First-principles data

PBE gives SiO₂ (I4₁/amd) (at p = 1.5 GPa) (remark: doubtful) an enthalpy relative to the Fd3̄m phase of 151.8 meV atom⁻¹.
PBE gives rutile (TiO₂) (at p = 4.5 GPa) an enthalpy relative to the Fd3̄m phase of -376.4 meV atom⁻¹.